First-principles data

When C1 N1 Nb1 W1 (space group P3m1) is calculated with LDA, the density of states within about 0.2 eV of the Fermi level is 0.249 states/eV per atom and the mean Fermi velocity is 3.906 10⁵ m/s.
When Pb1 S2 Zn1 (space group P4mm) is calculated with LAK (remark: doubtful), the density of states within about 0.2 eV of the Fermi level is 0.049 states/eV per atom.
When Mo1 Ti1 (space group Cmmm) ([010] axis strained uniaxially by -2.4%) is calculated with GGA-PBE, the density of states within about 0.2 eV of the Fermi level is 1.310 states/eV per atom, the mean Fermi velocity is 4.201 10⁵ m/s, the energy relative to the unstrained cell is 4.404 meV/atom and the uniaxial stress, positive in tension is -3.303 GPa.
We ran GGA-PBE on Cu2 Ga1 Mn1 Se4 (space group I-4) (under biaxial strain of +1.6% in the (001) plane) and found that its density of states within about 0.2 eV of the Fermi level is 0.355 states/eV per atom, its spin polarisation near the Fermi level is 98.88 %, its largest spin moment on one atom is 3.946 μB, its energy relative to the unstrained cell is 1.979 meV/atom and its mean in-plane stress, positive in tension is 0.869 GPa.
When C2 Mo1 Zr1 (space group R-3m) (uniaxial strain ∥ [0001]: -3.6%, transverse dimensions constant) is calculated with LAK, the density of states within about 0.2 eV of the Fermi level is 0.310 states/eV per atom and the mean Fermi velocity is 5.296 10⁵ m/s.
When Ca1 Cu3 Zn2 (space group Cmmm) (under biaxial strain of -3% in the (010) plane) is calculated with GGA-PBE, the density of states within about 0.2 eV of the Fermi level is 0.446 states/eV per atom and the energy relative to the unstrained cell is 14.87 meV/atom.
We ran GGA-PBEsol on Nb1 Ta2 (space group P-3m1) and found that its density of states within about 0.2 eV of the Fermi level is 1.298 states/eV per atom and its mean Fermi velocity is 3.925 10⁵ m/s.
We ran SCAN on ordered EuS<sub>0.5</sub>Te<sub>0.5</sub> (space group P4/mmm) (remark: doubtful) and found that its density of states within about 0.2 eV of the Fermi level is 0.422 states/eV per atom and its spin polarisation near the Fermi level is 96.49 %.
We ran MS2 on barium iron tantalate (space group P4/mmm) (remark: not the ground state) and found that its density of states within about 0.2 eV of the Fermi level is 0.266 states/eV per atom, its spin polarisation near the Fermi level is -27.70 % and its largest spin moment on one atom is 2.078 μB.
We ran GGA-PBEsol on Fe2P-type Pd<sub>2</sub>Ge and found that its density of states within about 0.2 eV of the Fermi level is 0.217 states/eV per atom.
We ran GGA-PBEsol on Mg2 Ni2 Sn1 (space group P4/mbm) and found that its density of states within about 0.2 eV of the Fermi level is 0.610 states/eV per atom.
We ran PBEsol+SOC on Ca2 Ge4 Hf1 Mg2 Sc1 (space group Amm2) (under biaxial strain of +1.6% in the (001) plane) and found that its density of states within about 0.2 eV of the Fermi level is 0.362 states/eV per atom.